Computed values

| crystal | system | theory | result |
|---|---|---|---|
| gas-phase abstraction Pt(CH3)2(cod) + NH2 → Pt(CH2)(CH3)(cod) + NH3 | cod: 1,5-cyclooctadiene | ωB97X-D3(BJ) | charge on Pt in the first product from Hirshfeld population analysis 0.35 e; interatomic distance R(N-H) of the newly created bond in the second product 1.01 Å; MBO of the newly formed N–H bond in product 2 1.00; net charge on N in the second product from Hirshfeld population analysis -0.33 e |
| gas-phase abstraction Pt(acac)2 + Cl → Pt(CH3C(O)CHC(CH2)O)(acac) + HCl | acac: acetylacetonate | ωB97X-D3(BJ) | charge on Pt in the first product from Hirshfeld population analysis 0.34 e; interatomic distance R(Cl-H) of the newly created bond in the second product 1.28 Å; MBO of the newly formed Cl–H bond in product 2 0.99; net charge on Cl in the second product from Hirshfeld population analysis -0.13 e |